Simulation summary

- In5BN6 (#156): SevenNet-0 (machine-learned potential) V/N 15 Å³/atom